First-principles data

the reaction cyclo[C(CH2CH3)(SiI)CHCHCHCH]* → cyclo[C(CH2CH3)(Si)CHCHCHCH]* + I* on Si-terminated CoSi2(111) was studied in harmonic transition-state theory on r2SCAN+rVV10//rev-vdW-DF2 (remark: the same calculation in rev-vdW-DF2 missed its lab check on barriers; the saddle has no imaginary mode on a rigid slab; an earlier saddle may be higher), where its log10 of the forward rate constant in s⁻¹ (200 °C) equals 9.3, its log10 of the forward rate constant in s⁻¹ (300 °C) equals 10.2, its log10 of the forward rate constant in s⁻¹ (400 °C) equals 10.8 and its log10 of the backward rate constant in s⁻¹ (300 °C, per site at unit coverages) equals 4.0. Within harmonic transition-state theory on rev-vdW-DF2, the CH3CH2C(O)CHCHCHCH + O → CH3CHC(O)CHCHCHCH + OH reaction with all species adsorbed on Ni(111) (remark: this method missed its lab check on barriers; the barrier may be too low, as DFT didn't follow the whole path) is found to have a log10 of the forward rate constant in s⁻¹ (200 °C, per site at unit coverages) of 5.4, a log10 of the forward rate constant in s⁻¹ (300 °C, per site at unit coverages) of 6.6 and a log10 of the forward rate constant in s⁻¹ (400 °C, per site at unit coverages) of 7.5.